Simulation summary

* the reaction Ru(chd)* → Ru(cyclo[CH2CHCHCHCHCH])* + H* on Ru/Si-terminated CsCl-type RuSi(110), chd: 1,3-cyclohexadiene: harmonic transition-state theory on rev-vdW-DF2 (remark: this method missed its lab check on barriers; the barrier may be too low, as DFT didn't follow the whole path) log10 k_fwd (s⁻¹) at 200 °C 9.7, log10 k_fwd (s⁻¹) at 300 °C 10.3, log10 k_fwd (s⁻¹) at 400 °C 10.8, log10 of the reverse rate constant in s⁻¹ at 300 °C, per site at unit coverages 9.6
* hexagonal gallium nitride, Pᵢ center: HSE06 shortest P–N bond length, q = +3 1.73 Å, shortest P–N bond length, q = +1 1.72 Å, shortest P–N bond length, q = 0 1.61 Å, shortest P–N bond length, q = -1 1.68 Å